Computed values

With B3LYP-D4/C-PCM, we obtain for aqueous SiF3-SiH2F (before any attack on the bond shown by the dash) a length of the Si–Si bond to the leaving group of 2.347 Å.